Calculated properties

Task: estimate the RPBE//rev-vdW-DF2 result for the formation of NH₂NH* and H* from N₂H₄* on the Ru(0001) slab with EtCp preadsorbed at a surface density of 1.9 nm⁻² (in-plane cell area 1.59 nm²) (remark: not checked against measurements).
Answer: energy change of the surface reaction, each species adsorbed on its own -0.98 eV

Task: estimate the HSE06 on r²SCAN+rVV10 geometries result for wurtzite GaN with 16.7% La on the cation sublattice ((0001) epitaxial film, biaxial strain of -1%, alloy modelled by one Ga₄₀La₈N₄₈ SQS, spatially uniform P reversal passing through hexagonal BN-like layers).
Answer: computed E_gap (at the transition state) 2.13 eV

Task: estimate the r²SCAN molecular dynamics result for the O knock-on in MgO (magnesia) (Fm3̄m, no. 225) (27.1 eV transferred to an atom coordinated to 6 Mg, single event, 184 atoms per cell, 0 K, initial momentum along [-0.73 -0.14 -1], 37° off the direction to a bonded atom, O lying 2.9 Å downrange at a lateral offset of 0.6 Å).
Answer: number of surviving Mg vacancies 0.00, number of surviving O vacancies 1, residual misplaced atom count (interstitial, shifted or anti-site) 2, like-atom replacement count 0.00 and final PKA distance d_final from its starting site 3.0 angstrom

Task: estimate the HSE06 result for the •Si≡Si_2O defect in the near-interface region of HfO₂/SiO₂ on (001)-oriented Si (structural model 2) (0.6 Å below the upper SiO₂/Si(001) interface (interface 1), in the Si) (remark: one site in one model; this method failed its lab check).
Answer: thermodynamic transition level ε(0/-1) relative to the Si valence band maximum 1.09 eV, energy from the 0/-1 defect level up to the conduction band minimum of silicon 0.03 eV, 0/-1 CTL referenced to the VBM of amorphous SiO₂ 5.06 eV, trap level (0/-1) below EC of a-SiO₂ 2.41 eV, 0/-1 CTL referenced to the VBM of amorphous HfO₂ 4.42 eV and trap level (0/-1) below EC of a-HfO₂ 1.13 eV